| Crystal | Theory | Remark | 300 °C reverse rate constant per site at unit coverages, log10(k/s⁻¹) |
|---|---|---|---|
| bond-breaking step that turns adsorbed Ti(NH3)Cl3 into adsorbed Ti(NH3)Cl2 plus chlorine adatom on N/Ti-terminated TiN(100) | harmonic transition-state theory on rev-vdW-DF2 | this method missed its lab check on barriers; a lower minimum than the products' lies just after the saddle | 10.8 |
| reaction MoH2Cp2* + O* → MoH2(cyclo[CCHCHCHCH])(Cp)* + OH* on Mo(110) | harmonic transition-state theory on RPBE//rev-vdW-DF2 | - | 1.1 |